tetragonal ordered GaP<sub>0.5</sub>As<sub>0.25</sub>Sb<sub>0.25</sub> (I-4, #82), ε<sub>biax</sub> = -0.8% in the (110) plane
functional: DFT-PBEsol
lattice constant a: 5.654 Å
c-axis length: 11.18 Å
density: 4.995 g/cm³
average nearest-neighbor distance: 2.394 Å
shortest As–neighbor distance in the first coordination shell: 2.457 Å
d<sub>max</sub> from As to its first coordination shell: 2.468 Å

tetragonal ordered Hf<sub>0.25</sub>Zr<sub>0.75</sub>O<sub>2</sub> (I-42m, #121), ε<sub>biax</sub> = +1.6% in the (110) plane
functional: DFT-PBE
lattice constant a: 5.120 Å
c-axis length: 10.70 Å
density: 6.872 g/cm³
average nearest-neighbor distance: 2.062 Å
shortest Hf–neighbor distance in the first coordination shell: 2.040 Å
d<sub>max</sub> from Hf to its first coordination shell: 2.061 Å